DFT results

CsZnCmS$_3$ (#63) was studied in r2SCAN+rVV10 shifted to the HSE06 gap, where its direct optical absorption onset E$_{onset}$ at 1 μm⁻¹ equals 3.73 eV, its computed absorption onset relative to the band gap equals 0.17 eV, its direct optical absorption onset E$_{onset}$ at 10 μm⁻¹ equals 3.92 eV, its direct-transition absorption coefficient α(589 nm) equals 0.00 per μm and its photovoltaic efficiency limit of a 0.5 μm film from direct optical transitions equals 0.5 %.
Ba$_3$GeO (#140) was studied in r2SCAN+rVV10 shifted to the HSE06 gap, where its computed absorption onset relative to the band gap equals 0.02 eV, its direct optical absorption onset E$_{onset}$ at 10 μm⁻¹ equals 0.98 eV, its direct-transition absorption coefficient α(589 nm) equals 41 per μm and its photovoltaic efficiency limit of a 0.5 μm film from direct optical transitions equals 5.7 %.
Within DFT-r2SCAN, PdCo$_2$Hf$_3$ (#123) is found to have a closest Hf–Co contact distance of 2.75 Å and a closest Hf–Pd contact distance of 2.87 Å.
Within DFT-r2SCAN, Al$_4$La$_3$Si$_6$ (#164) is found to have a colour parameter L* of 73, an a* of -2, a b* (CIELAB color) of -2 and a chroma C* of 2.
Sn$_2$FeBaF$_8$ (#2) was studied in r2SCAN+U shifted to the HSE06 gap, where its RI (long-wavelength limit) equals 1.73, its high-frequency dielectric constant equals 3.00, its RI at 589 nm equals 1.77, its static electronic birefringence equals 0.058, its Δn(589 nm) equals 0.076 and its Abbe's number equals 24.
Sc$_6$BiTe$_5$ (#12) was studied in r2SCAN+rVV10, where its stiffness matrix element C$_{46}$ equals 26.0 GPa.
HfLiCsF$_6$ (#163) was studied in r2SCAN shifted to the HSE06 gap, where its RI (long-wavelength limit) equals 1.43, its high-frequency dielectric constant equals 2.04, its RI at 589 nm equals 1.44, its static electronic birefringence equals 0.000, its Δn(589 nm) equals 0.000 and its Abbe's number equals 88.
Mn$_3$Li$_4$O$_7$ (#2) was studied in r2SCAN+U, where its net magnetic moment μ equals 0.21 μ_B/atom.
Sc$_4$BiTe$_3$ (#139) was studied in r2SCAN+rVV10, where its λ$_{dip}$ (reflectance) equals 600 nm and its reflectance at the dip equals 27 %.
ScNi2B (P6222) was studied in DFT-r2SCAN, where its ρλ figure of merit along the worst transport axis equals 84.8 ×10⁻¹⁶ Ω m².
Within DFT-r2SCAN, Zn$_2$Ba$_3$Si$_2$ (#12) is found to have a N_5d(E$_F$) of Ba in states/(eV·Ba atom) of 0.73, a N_3d(E$_F$) of Zn in states/(eV·Zn atom) of 0.007 and a N_3p(E$_F$) of Si in states/(eV·Si atom) of 0.35.
Within DFT-r2SCAN, InNiMg$_4$ (#15) is found to have a reflectivity at 450 nm of 73 %, a reflectivity at 550 nm of 71 %, a reflectivity at 633 nm of 70 % and a reflectivity at 650 nm of 71 %.
Bi$_4$In$_6$Ba (#187) was studied in r2SCAN+rVV10, where its closest In–Bi contact distance equals 3.08 Å and its closest Ba–Bi contact distance equals 3.79 Å.
Within DFT-HSE06, NaK$_2$BP$_2$ (#12) is found to have a computed direct band gap of 2.69 eV and a computed band gap with SOC of 2.54 eV.
C$_6$H$_8$Cl$_8$N$_4$Pt (#58) was studied in r2SCAN+rVV10 shifted to the HSE06 gap, where its index of refraction for a-polarized light (589 nm) equals 1.99, its real part of the refractive index for E ∥ b at 589 nm equals 1.92 and its refractive index for 589 nm light polarised parallel to the c-axis equals 1.81.
Within DFT-r2SCAN, PuZnRbF$_6$ (#74) is found to have a Pu spin moment magnitude (with SOC) of 4.27 μB and a total m$_s$ (with SOC) of 4.86 μB per formula unit.
Within DFT-HSE06, SeS (Fddd) is found to have a computed band-gap energy of 2.01 eV.
RaMn(CO3)F2 (P63/m) was studied in r2SCAN+U, where its net magnetic moment μ equals 0.00 μ_B/atom.
Within DFT-r2SCAN, SmCo3B2 (P6/mmm) (remark: metallic, and in good metals electrons carry most of the heat) is found to have a Pugh's ductility index (B/G) of 1.52, a speed of sound (longitudinal) of 6.55 km s⁻¹, a transverse sound velocity of 3.88 km s⁻¹, a mean acoustic wave velocity of 4.30 km s⁻¹, a Debye temperature (Θ$_D$) of 575 K and a minimum lattice thermal conductivity of 1.6 W m-1 K-1.
Rh$_9$YLa$_2$ (#166) was studied in DFT-r2SCAN, where its ρλ figure of merit along the worst transport axis equals 14.3 ×10⁻¹⁶ Ω m².
Within DFT-r2SCAN, Y3NiIn3Si2 (P-62m) is found to have a N_4d(E$_F$) of Y in states/(eV·Y atom) of 0.65, a N_3d(E$_F$) of Ni in states/(eV·Ni atom) of 0.84, a N_5s(E$_F$) of In in states/(eV·In atom) of 0.084, a N_5p(E$_F$) of In in states/(eV·In atom) of 0.24 and a N_3p(E$_F$) of Si in states/(eV·Si atom) of 0.22.
Within DFT-r2SCAN, Pd3Tl2Se2 (R-3m) is found to have an unscreened Drude plasma frequency ħω_p of 3.02 eV, a lowest bare plasma energy over all polarisations of 2.87 eV, a percentage of solar radiation absorbed by an opaque slab of 51 %, a visible light transmission (VLT) through a 10 nm film of 42 % and an absorptive part ε$_2$ of the interband dielectric function averaged from 800 to 2500 nm of 24.
ZnCoO(PO4) (P-1) was studied in r2SCAN+U, where its average electron effective mass equals 11.00 m0.
Within DFT-r2SCAN, C2Hf4SnZn (P-6m2, no. 187) is found to have a colour parameter L* of 76, an a* of 2, a b* (CIELAB color) of 9 and a chroma C* of 9.
Within r2SCAN+U, TlNiRu2O8 (C2/m) is found to have a closest Ru–O contact distance of 1.73 Å, a closest Ni–O contact distance of 1.98 Å and a closest Tl–O contact distance of 2.81 Å.
Within DFT-r2SCAN, Au$_3$Ag$_3$Pt$_2$ (#71) is found to have an unscreened Drude plasma frequency ħω_p of 6.42 eV, a lowest bare plasma energy over all polarisations of 6.16 eV, an energy of the lowest plasmon mode of 22.21 eV, a negative of the ratio of the real to the imaginary part of the permittivity at 633 nm of 0.86, a percentage of solar radiation absorbed by an opaque slab of 30 % and a visible light transmission (VLT) through a 10 nm film of 31 %.
CdZnMnTe3 (Imm2) was studied in r2SCAN+rVV10, where its maximum sphere-projected spin moment equals 4.32 μB.
K$_4$VC$_6$N$_6$ (#14) was studied in DFT-r2SCAN, where its m$_e$* (2° from [001]) equals 1.1 m0 and its effective electron mass at 2° to the a* axis equals 3.0 m0.
Mg$_2$BaAs$_2$ (#62) was studied in r2SCAN+rVV10, where its energy above the convex hull equals 34 meV atom⁻¹, its cohesive energy equals 3.52 eV atom⁻¹ and its mass per unit volume equals 4.30 g/cm^3.
Within r2SCAN+U, Cr$_2$PtMnO$_8$ (#65) is found to have a cell volume per atom of 9.8 Å³/atom.
SrRa$_4$H$_{10}$ (#166) was studied in DFT-r2SCAN, where its energy separation between the two highest valence bands equals 0.64 eV.
Within DFT-r2SCAN, MnNdAsO (#129) is found to have an electric field gradient (EFG) V$_{zz}$ at manganese nuclei of 2.10 ×10²¹ V/m², a η$_Q$(Mn) of 0.00, a magnitude of C$_Q$(Mn) of 16.8 MHz, a highest NQR transition frequency for Mn of 5.03 MHz, an electric field gradient (EFG) V$_{zz}$ at arsenic nuclei of -3.63 ×10²¹ V/m² and a η$_Q$(As) of 0.00.